Calculated properties

* 8-formula-unit anatase TiO2 cell containing 1 substitutional Ga_Ti and 1 interstitial Li_i, minimum-energy configuration among those examined, no residual stress, sp. gr. P222, anatase parent-cell axes (a ≤ b), monodomain at constant strain and 0 K: PBEsol (remark: the same calculation in r2SCAN+rVV10 missed its lab check) mean static permittivity 70.9, static permittivity along a 91.3, static permittivity along b 91.3, static permittivity along c 30.0
* Ca-doped m-Hf0.5Zr0.5O2 (P21/c), 3.12 cat% Ca, with 1.56% compensating O vacancies, 0% biaxial strain relative to the polar phase's (111) plane, lowest-energy orientation for this phase, one Zr16Hf15CaO63 SQS cell: r2SCAN (remark: not checked against measurements; the monoclinic phase is strongly distorted) mean static permittivity (at fixed strain) 27.4, static permittivity normal to the film (at fixed strain, with its long axis at about 55° to the film's normal, its twofold axis at about 55° to the film's normal and the normal within its acute angle) 22.2, mean optical permittivity 4.63, lowest principal static permittivity (at fixed strain) 16.6, middle principal static permittivity (at fixed strain) 24.2, highest principal static permittivity (at fixed strain) 41.2
* tetragonal (P42/nmc) Hf0.5Zr0.5O2 doped with 6.25 at.% Ti (cation basis), -2% biaxial strain relative to the polar phase's (001) plane, lowest-energy orientation for this phase, one Hf15Zr15Ti2O64 SQS cell: r2SCAN+rVV10 (remark: this method missed its lab check; functionals disagree widely) mean static permittivity (at fixed strain) 45.1, static permittivity normal to the film (at fixed strain, with its fourfold axis in the film's plane) 64.7, lowest principal static permittivity (at fixed strain) 18.6, middle principal static permittivity (at fixed strain) 48.3, highest principal static permittivity (at fixed strain) 68.4
* polar orthorhombic (Pca2_1) ZrO2, Y on 6.25% of cation sites, Ge on 3.12% of cation sites, compensating O vacancies on 1.56% of O sites, 0 GPa, Zr29Y2GeO63 quasirandom supercell, single configuration: LDA mean static permittivity (at fixed strain) 27.3, static permittivity along the long axis a (at fixed strain) 21.8, static permittivity along b (at fixed strain) 27.5, static permittivity along the polar axis c (at fixed strain) 32.6
* La-doped m-Hf0.5Zr0.5O2 (P21/c), 6.25 cat% La, with 1.56% compensating O vacancies, +3% biaxial strain relative to the polar phase's (111) plane, lowest-energy orientation for this phase, one Hf15Zr15La2O63 SQS cell: r2SCAN (remark: not checked against measurements) mean static permittivity (at fixed strain) 21.2, static permittivity normal to the film (at fixed strain, with its long axis at about 55° to the film's normal, its twofold axis at about 55° to the film's normal and the normal within its obtuse angle) 21.0, mean optical permittivity 4.79, lowest principal static permittivity (at fixed strain) 17.7, middle principal static permittivity (at fixed strain) 21.6, highest principal static permittivity (at fixed strain) 24.4
* dual cation-doped m-Hf0.5Zr0.5O2 (P21/c) with La on 3.12% and Sc on 3.12% of cation sites and charge-compensating vacancies on 1.56% of O sites, 0 GPa, Hf15Zr15LaScO63 quasirandom supercell, single configuration: r2SCAN mean static permittivity (at fixed strain) 19.3, lowest principal static permittivity (at fixed strain) 16.3, middle principal static permittivity (at fixed strain) 20.3, highest principal static permittivity (at fixed strain) 21.4
* Be-doped m-ZrO2 (P21/c), 3.12 cat% Be, with 1.56% compensating O vacancies, +2% biaxial strain relative to the polar phase's (001) plane, lowest-energy orientation for this phase, one Zr31BeO63 SQS cell: r2SCAN+rVV10 (remark: not checked against measurements) mean static permittivity (at fixed strain) 19.3, static permittivity normal to the film (at fixed strain, with its long axis in the film's plane and its twofold axis in the film's plane) 21.4, mean optical permittivity 4.78, lowest principal static permittivity (at fixed strain) 16.3, middle principal static permittivity (at fixed strain) 20.2, highest principal static permittivity (at fixed strain) 21.4
* lanthanum-doped tetragonal ZrO2 (space group P42/nmc) with La on 6.25% of its cation sites and compensating vacancies on 1.56% of its O sites, -2% biaxial strain relative to the polar phase's (111) plane, lowest-energy orientation for this phase, one Zr30La2O63 SQS cell: PBEsol (remark: the same calculation in r2SCAN+rVV10 missed its lab check; functionals disagree widely) mean static permittivity (at fixed strain) 119.4, static permittivity normal to the film (at fixed strain, with its fourfold axis at about 55° to the film's normal) 209.6, lowest principal static permittivity (at fixed strain) 24.0, middle principal static permittivity (at fixed strain) 47.2, highest principal static permittivity (at fixed strain) 286.9
* tetragonal ZrO2 in P42/nmc with Y at 6.25% and Si at 3.12% of the cation sites and O vacancies at 1.56% of the O sites for charge neutrality, 0 GPa, Zr29Y2SiO63 quasirandom supercell, single configuration: PBEsol (remark: the same calculation in r2SCAN+rVV10 missed its lab check) mean static permittivity (at fixed strain) 40.9, lowest principal static permittivity (at fixed strain) 25.2, middle principal static permittivity (at fixed strain) 46.0, highest principal static permittivity (at fixed strain) 51.5
* rutile phase of TiO2, (100) film at -2% biaxial strain, space group Pnnm, the ideal rutile cell's axes, single domain at 0 K and fixed strain: PBEsol (remark: the same calculation in r2SCAN+rVV10 missed its lab check; undoped rutile TiO2 comes out much too soft) mean static permittivity 260, static permittivity normal to the film 312, static permittivity along a 312, static permittivity along b 161, static permittivity along c 308
* Zr-doped polar orthorhombic HfO2 (Pca2₁) with Zr on 25% of cation sites, 0 GPa, Hf24Zr8O64 quasirandom supercell, single configuration: LDA mean static permittivity (at fixed strain) 21.9, static permittivity along the long axis a (at fixed strain) 19.5, static permittivity along b (at fixed strain) 24.3, static permittivity along the polar axis c (at fixed strain) 21.9
* Pca2₁ ZrO2 with Ga on 3.12% and Nb on 3.12% of the cation sites, 0 GPa, Zr30GaNbO64 quasirandom supercell, single configuration: r2SCAN+rVV10 mean static permittivity (at fixed strain) 25.9, static permittivity along the long axis a (at fixed strain) 21.6, static permittivity along b (at fixed strain) 27.9, static permittivity along the polar axis c (at fixed strain) 28.4
* tetragonal (P42/nmc) ZrO2 doped with 9.38 at.% Ti (cation basis), 0 GPa, Zr29Ti3O64 quasirandom supercell, single configuration: r2SCAN (remark: the same calculation in r2SCAN+rVV10 missed its lab check; the cell is held, and may deform if free) mean static permittivity (at fixed strain) 52.4, lowest principal static permittivity (at fixed strain) 18.6, middle principal static permittivity (at fixed strain) 67.5, highest principal static permittivity (at fixed strain) 71.0
* monoclinic (P21/c) Hf0.5Zr0.5O2 with Ba on 3.12% of the cation sites and compensating vacancies on 1.56% of the O sites, clamped to the polar phase's (111) plane at +2% biaxial strain, in its own lowest orientation, one quasi-random Zr16Hf15BaO63 cell: LDA (remark: not checked against measurements) mean static permittivity (at fixed strain) 19.7, static permittivity normal to the film (at fixed strain, with its long axis at about 55° to the film's normal, its twofold axis at about 55° to the film's normal and the normal within its obtuse angle) 20.7, mean optical permittivity 5.29, lowest principal static permittivity (at fixed strain) 16.8, middle principal static permittivity (at fixed strain) 20.9, highest principal static permittivity (at fixed strain) 21.5
* polar orthorhombic (Pca21) ZrO2 with La on 3.12% of the cation sites and Cl on 1.56% of the anion sites, 0 GPa, Zr31LaO63Cl quasirandom supercell, single configuration: r2SCAN+rVV10 mean static permittivity (at fixed strain) 25.7, static permittivity along the long axis a (at fixed strain) 22.0, static permittivity along b (at fixed strain) 27.8, static permittivity along the polar axis c (at fixed strain) 27.2
* rutile TiO2 with 4 La for Ti and 2 O vacancies in 8 formula units, lowest arrangement found, stress-free, space group Cc, the ideal rutile cell's axes a ≤ b, single domain at 0 K and fixed strain: PBEsol (remark: the same calculation in r2SCAN+rVV10 missed its lab check; the rutile cell is probably only metastable; the rutile cell is partly reconstructed; undoped rutile TiO2 comes out much too soft) mean static permittivity 23.4, static permittivity along a 22.4, static permittivity along b 22.4, static permittivity along c 25.3
* barium-doped tetragonal HfO2 (space group P42/nmc) with Ba on 3.12% of its cation sites and compensating vacancies on 1.56% of its O sites, -1% biaxial strain relative to the polar phase's (111) plane, lowest-energy orientation for this phase, one Hf31BaO63 SQS cell: r2SCAN+rVV10 (remark: this method missed its lab check; the tetragonal cell is distorted, and is tetragonal only on average) mean static permittivity (at fixed strain) 29.3, static permittivity normal to the film (at fixed strain, with its fourfold axis at about 55° to the film's normal) 32.8, lowest principal static permittivity (at fixed strain) 24.5, middle principal static permittivity (at fixed strain) 29.5, highest principal static permittivity (at fixed strain) 33.8
* perovskite phase of KTaO3, monodomain P4mm phase under -2% (001) epitaxial strain, pseudocubic axes chosen so that a ≤ b, 0 K, lattice vectors fixed: PBEsol (remark: the same calculation in r2SCAN+rVV10 missed its lab check; the cell is polar, so this may be a frozen ferroelectric's response; the soft mode is very sensitive to the pseudopotentials) mean static permittivity 42.1, static permittivity normal to the film 27.6, static permittivity along a 49.4, static permittivity along b 49.4, static permittivity along c 27.6
* Gd-doped m-ZrO2 (P21/c), 6.25 cat% Gd, with 1.56% compensating O vacancies, -3% biaxial strain relative to the polar phase's (001) plane, lowest-energy orientation for this phase, one Zr30Gd2O63 SQS cell: PBEsol (remark: not checked against measurements) mean static permittivity (at fixed strain) 19.3, static permittivity normal to the film (at fixed strain, with its long axis along the film's normal and its twofold axis in the film's plane) 16.9, mean optical permittivity 5.23, lowest principal static permittivity (at fixed strain) 16.8, middle principal static permittivity (at fixed strain) 19.8, highest principal static permittivity (at fixed strain) 21.3
* monoclinic (P21/c) ZrO2 with Y on 3.12% of the cation sites and V on 3.12% of the cation sites, stress-free, one quasi-random Zr30YVO64 cell: LDA mean static permittivity (at fixed strain) 20.8, lowest principal static permittivity (at fixed strain) 16.6, middle principal static permittivity (at fixed strain) 22.0, highest principal static permittivity (at fixed strain) 24.0
* tetragonal ZrO2 in P42/nmc with La at 6.25% and Si at 3.12% of the cation sites and O vacancies at 1.56% of the O sites for charge neutrality, 0 GPa, Zr29La2SiO63 quasirandom supercell, single configuration: r2SCAN+rVV10 (remark: this method missed its lab check) mean static permittivity (at fixed strain) 35.7, lowest principal static permittivity (at fixed strain) 21.8, middle principal static permittivity (at fixed strain) 41.8, highest principal static permittivity (at fixed strain) 43.4
* erbium-doped tetragonal Hf0.5Zr0.5O2 (space group P42/nmc) with Er on 12.5% of its cation sites and compensating vacancies on 3.12% of its O sites, 0 GPa, Hf14Zr14Er4O62 quasirandom supercell, single configuration: r2SCAN+rVV10 (remark: this method missed its lab check) mean static permittivity (at fixed strain) 30.9, lowest principal static permittivity (at fixed strain) 25.2, middle principal static permittivity (at fixed strain) 33.0, highest principal static permittivity (at fixed strain) 34.5
* dual cation-doped m-Hf0.5Zr0.5O2 (P21/c) with Gd on 6.25% and Sc on 6.25% of cation sites and charge-compensating vacancies on 3.12% of O sites, 0 GPa, Hf14Zr14Gd2Sc2O62 quasirandom supercell, single configuration: PBEsol mean static permittivity (at fixed strain) 18.9, lowest principal static permittivity (at fixed strain) 16.1, middle principal static permittivity (at fixed strain) 19.4, highest principal static permittivity (at fixed strain) 21.3
* tetragonal (P42/nmc) HfO2 with Ca on 6.25% of the cation sites and compensating vacancies on 3.12% of the O sites, stress-free, one quasi-random Hf30Ca2O62 cell: HSE06 (remark: the same calculation in r2SCAN+rVV10 missed its lab check; the tetragonal cell is distorted, and is tetragonal only on average) mean static permittivity (at fixed strain) 30.1, lowest principal static permittivity (at fixed strain) 25.6, middle principal static permittivity (at fixed strain) 28.2, highest principal static permittivity (at fixed strain) 36.4
* tetragonal (P42/nmc) ZrO2 with Ta on 3.12% of the cation sites and N on 1.56% of the anion sites, stress-free, one quasi-random Zr31TaO63N cell: HSE06 (remark: the same calculation in r2SCAN+rVV10 missed its lab check) mean static permittivity (at fixed strain) 55.5, lowest principal static permittivity (at fixed strain) 18.8, middle principal static permittivity (at fixed strain) 70.9, highest principal static permittivity (at fixed strain) 76.9
* Sc-doped polar orthorhombic ZrO2 (Pca2₁) with Sc on 6.25% of cation sites and charge-compensating vacancies on 1.56% of O sites, (111) epitaxial film, -3% biaxial strain, alloy modeled by one Zr30Sc2O63 SQS: r2SCAN+rVV10 (remark: not checked against measurements) mean static permittivity (at fixed strain) 24.1, static permittivity normal to the film (at fixed strain) 24.8, mean optical permittivity 5.02, static permittivity along the long axis a (at fixed strain) 19.8, static permittivity along b (at fixed strain) 23.7, static permittivity along the polar axis c (at fixed strain) 28.6
* polar orthorhombic (Pca21) Hf0.5Zr0.5O2 with Pb on 6.25% of the cation sites and compensating vacancies on 3.12% of the O sites, stress-free, one quasi-random Hf15Zr15Pb2O62 cell: r2SCAN+rVV10 mean static permittivity (at fixed strain) 23.8, static permittivity along the long axis a (at fixed strain) 21.7, static permittivity along b (at fixed strain) 24.2, static permittivity along the polar axis c (at fixed strain) 25.7
* tetragonal ZrO2 in P42/nmc with Al at 6.25% and Si at 3.12% of the cation sites and O vacancies at 1.56% of the O sites for charge neutrality, 0 GPa, Zr29Al2SiO63 quasirandom supercell, single configuration: r2SCAN+rVV10 (remark: this method missed its lab check; the tetragonal cell is distorted, and is tetragonal only on average; the cell is held, and may deform if free) mean static permittivity (at fixed strain) 34.2, lowest principal static permittivity (at fixed strain) 21.1, middle principal static permittivity (at fixed strain) 34.4, highest principal static permittivity (at fixed strain) 47.2
* (Y, Ta) co-doped monoclinic Hf0.5Zr0.5O2 (P21/c) with 12.5% Y and 12.5% Ta on the cation sites, 0 GPa, Hf12Zr12Y4Ta4O64 quasirandom supercell, single configuration: PBEsol mean static permittivity (at fixed strain) 20.2, lowest principal static permittivity (at fixed strain) 16.4, middle principal static permittivity (at fixed strain) 21.0, highest principal static permittivity (at fixed strain) 23.2
* polar orthorhombic (Pca2_1) Hf0.5Zr0.5O2, Y on 6.25% of cation sites, Ce on 3.12% of cation sites, compensating O vacancies on 1.56% of O sites, 0 GPa, Zr15Hf14Y2CeO63 quasirandom supercell, single configuration: PBEsol mean static permittivity (at fixed strain) 25.1, static permittivity along the long axis a (at fixed strain) 21.9, static permittivity along b (at fixed strain) 26.6, static permittivity along the polar axis c (at fixed strain) 26.7
* monoclinic (P21/c) HfO2 with Sc on 3.12% of the cation sites and Nb on 3.12% of the cation sites, stress-free, one quasi-random Hf30ScNbO64 cell: r2SCAN mean static permittivity (at fixed strain) 18.1, lowest principal static permittivity (at fixed strain) 14.8, middle principal static permittivity (at fixed strain) 18.8, highest principal static permittivity (at fixed strain) 20.6
* Co-doped m-HfO2 (P21/c), 3.12 cat% Co, with 1.56% compensating O vacancies, 0 GPa, Hf31CoO63 quasirandom supercell, single configuration: LDA (remark: the gap is narrow, which makes responses unsure) mean static permittivity (at fixed strain) 17.3, lowest principal static permittivity (at fixed strain) 14.3, middle principal static permittivity (at fixed strain) 18.1, highest principal static permittivity (at fixed strain) 19.5